Simulation summary

Ni2ZrGe2 in I4/mmm
functional: AM05
remark: without LO-TO splitting
highest zone-center phonon: 305 cm-1

tetragonal Ca2 O6 Ru1 Zn1 in I4/m, No. 87
functional: MACE-MPA-0 (machine-learned potential)
remark: without LO-TO splitting
highest zone-center phonon: 690 cm-1

rhombohedral tin diselenide in R$\bar{3}$m, No. 166, under 3 GPa
functional: vdW-DF-cx
remark: without LO-TO splitting
highest zone-center phonon: 246 cm-1

monoclinic ordered Cs$_{1.5}$Rb$_{0.5}$AuP in Pm, No. 6
functional: DFT-r2SCAN
remark: without LO-TO splitting
highest zone-center phonon: 295 cm-1

cubic Mg1 O1 Sr3 in Pm$\bar{3}$m, No. 221
functional: BLYP
remark: without LO-TO splitting
highest zone-center phonon: 188 cm-1

orthorhombic Cr2 Nb1 Si1 in Ama2, No. 40
functional: DFT-PBEsol
remark: without LO-TO splitting
highest zone-center phonon: 388 cm-1

trigonal Ag1 Sc1 Se2 in P$\bar{3}$m1, No. 164
functional: DFT-PBEsol
remark: without LO-TO splitting
highest zone-center phonon: 260 cm-1

tetragonal Mg1 Rh1 Zr2 in P4mm, No. 99, +1.5% strain along the [110] axis, no transverse cell relaxation
functional: PET-OMAD-S (machine-learned potential)
remark: without LO-TO splitting
highest zone-center phonon: 300 cm-1